Computed values

At the r2SCAN+rVV10 level, C4H12N4O7Zn in P-1, No. 2 shows a number of 3d electrons per zinc atom in filled states of 10, a zinc 3d band centre (filled states only, valence band top at zero) of -4.38 eV, a number of 2p electrons per carbon atom in filled states of 2.8, a carbon 2p band centre (filled states only, valence band top at zero) of -4.81 eV, a number of 2p electrons per oxygen atom in filled states of 4.5 and an oxygen 2p band centre (filled states only, valence band top at zero) of -3.31 eV.